Calculated properties

Calculations on the recoil ejection of H2O from the surface of initially bare α-quartz SiO2(0001), closed by siloxane bridges, then modified (added HF: 7.0 per nm²) (kick along the outward normal to the group H2O as a whole, which has no covalent bonds to the surface and whose O lies 0.60 Å below the highest atom, 1.44 nm² cell at 0 K) with DFT-r2SCAN (remark: not checked against measurements) yield a frozen-atom removal energy (to take neutral H2O far away with every atom frozen) of 0.80 eV.
Calculations on Co_Mg in rock salt magnesia (charge +2, spin 1/2, about D3d symmetry, nucleus: Co with 6 O at 1.92 Å, part of the defect and with the most spin) with DFT-HSE06 (remark: not checked against measurements) yield a quadrupole coupling eQVzz/h of ⁵⁹Co of 149 MHz and a field-gradient asymmetry η of 0.00.
Calculations on the reaction N-Si(SiCl3)Cl2* + N2H4 → N-Si(SiCl3)Cl(NHNH2)* + HCl (co-reactant's ligand exchange; following N-H* + Si2Cl6 → N-Si(SiCl3)Cl2* + HCl; the grafted Si is bonded to one NH of the surface; SiCl3 = trichlorosilyl) on β-Si3N4(0001) terminated with 6.0 NH2 and 6.0 NH groups per nm² (in-plane supercell area 1.50 nm²) with HSE06-D3(BJ)//r2SCAN+rVV10 (remark: not checked against measurements) yield an adsorption energy before reaction (negative if bound) of -0.72 eV, a reaction energy (from the separated reactants to the separated products) of 0.40 eV, a reaction energy (from the separated reactants to the separated products, at the best site found) of 0.22 eV, a reaction energy (from the separated reactants to the adsorbed products, before desorption) of -0.67 eV and a desorption energy of the gaseous product of 1.07 eV.
With LAK on r2SCAN geometries, we obtain for an H atom (neighbours Ga at 1.54 Å (which has 3 O); nearest O at 2.52 and 2.63 Å) at an O vacancy with one H 4.3 Å away (charge 0; as H on metal; the missing O was bonded to 3 Ga; the metals nearest to the vacant site are Ga at 1.7 Å, Zn at 2.0 Å, In at 2.1 Å, Ga at 3.1 Å and Zn at 3.4 Å) in amorphous multicomponent oxide with In, Ga and Zn cations in a mole ratio of 1:4:1 (remark: not checked against measurements; a learned potential made the glass; this form is never the stable one in HSE06) an isotropic ¹H hyperfine coupling of 2.5 MHz, a principal ¹H hyperfine value (smallest in size) of 1.8 MHz, a principal ¹H hyperfine value (middle in size) of 1.8 MHz and a principal ¹H hyperfine value (largest in size) of 3.9 MHz.
Calculations on the gas-phase ligand exchange SiCl3CH3 + Al(CH3)3 → SiCl2(CH3)2 + Al(CH3)2Cl with CCSD(T)//ωB97X-D3(BJ) (remark: not checked against measurements) yield an activation enthalpy at 298 K (from separated reactants, singlet path) of 83.3 kJ/mol.
Calculations on a nearest-neighbor Y_Zr–Ti_Zr pair in monoclinic zirconium oxide (#14) (lowest-energy structure taken separately for each charge) with DD-r2SCAN (remark: not checked against measurements) yield a relaxation volume (charge -1, Fermi level at the valence band top) of 3.3 Å³, a relaxation volume (charge -1, Fermi level at the conduction band bottom) of 3.0 Å³, a slope of the formation energy with tensile biaxial strain in the (001) plane (charge -1, Fermi level at the valence band top) of -7 meV/% and a slope of the formation energy with tensile strain under uniaxial stress along [100] (charge -1, Fermi level at the valence band top) of -52 meV/%.
Calculations on an O atom (of a hydroxyl; neighbours In at 2.16 Å (which has 6 O), In at 2.25 Å (6 O), Zn at 2.26 Å (5 O), Zn at 2.45 Å (5 O); H at 0.969 Å; 0.97 Å from the defect) at interstitial H (charge +1; as a hydroxyl; nearest metals In at 2.5 Å, Zn at 2.5 Å, Zn at 2.7 Å, Zn at 2.7 Å and In at 2.7 Å) in amorphous InGaZnO4 quenched at 270 K/ps with LAK with a full core hole on r2SCAN geometries (remark: such values missed their lab check; a learned potential made the glass) yield a shift of the onset of the O K-edge absorption (relative to the same atom without the defect) of 2.17 eV and a shift of the centroid of the O K-edge absorption (relative to the same atom without the defect) of 0.91 eV.
Calculations on a nearest-neighbor Na_Cu–Mg_Cu pair in cuprite (dicopper oxide) (lowest-energy structure taken separately for each charge) with DD-r2SCAN (remark: not checked against measurements) yield a lowest principal value of the elastic dipole (positive if it expands the crystal) (charge +1, Fermi level at the valence band top) of -12.8 eV, a middle principal value of the elastic dipole (positive if it expands the crystal) (charge +1, Fermi level at the valence band top) of -10.6 eV and a highest principal value of the elastic dipole (positive if it expands the crystal) (charge +1, Fermi level at the valence band top) of -8.1 eV.